Calculated properties

At the rVV10+SOC level, NbCoSe2 (space group P-4m2) (+3.6% biaxial strain in the (001) plane, other dimensions held) shows a total magnetic moment per atom of 0.11 μB per atom.
At the r²SCAN+rVV10 level, NiIrMnV (space group Pmmm) (at the lattice parameters of VMnIrRh) (remark: doubtful) shows a total magnetic moment per atom of 0.64 μB per atom.
According to DFT (r2SCAN), Mn2SiSe4 (space group I-42m) (remark: doubtful: it relaxed to a cell whose proportions differ from the given one's by over 8%) has a total magnetic moment per atom of 0.00 μB per atom.
According to PBEsol+SOC, GdO2 (space group P42/mnm) has a total magnetic moment per atom of 1.99 μB per atom.
At the DFT-PBEsol level, Au4Ni3 (space group Cm) shows a total magnetic moment per atom of 0.11 μB per atom.
According to DFT (r2SCAN), CrLiCs2Br6 (space group P-3m1) (++− spin pattern) has a total magnetic moment per atom of 0.10 μB per atom.
According to r²SCAN+rVV10, Ga3Cr (space group I4/mmm) (remark: not the ground state) has a total magnetic moment per atom of 0.65 μB per atom.
According to GAM, Ti4TaCrB4 (space group P3m1) has a total magnetic moment per atom of 0.19 μB per atom.
At the DFT (r2SCAN) level, Pu4CeCo3 (space group I4/mcm) (remark: doubtful) shows a total magnetic moment per atom of 2.64 μB per atom.
According to DFT-PBEsol, AuIrMnV (space group Pmmm) (remark: doubtful) has a total magnetic moment per atom of 0.43 μB per atom.
According to MS-PBEl, MnZrGe (space group P-62m) (ferromagnetic alignment) has a total magnetic moment per atom of 0.92 μB per atom.
At the rMGGAC level, NbMnBa2O6 (space group Fm-3m) (magnetic moments reversed on every other (111) plane) shows a total magnetic moment per atom of 0.00 μB per atom.
According to DFT (r2SCAN), Fe3Mo (space group Pm-3n) (on the lattice of CrFe3) (remark: doubtful) has a total magnetic moment per atom of 1.47 μB per atom.
According to DFT (r2SCAN), Ta2Mn2CSi2 (space group I4/mmm) has a total magnetic moment per atom of 0.43 μB per atom.
According to DFT-PBEsol, Ta2VSe4 (space group C2/m) has a total magnetic moment per atom of 0.31 μB per atom.
According to TASK, VSrF6 (space group Fm-3m) has a total magnetic moment per atom of 0.12 μB per atom.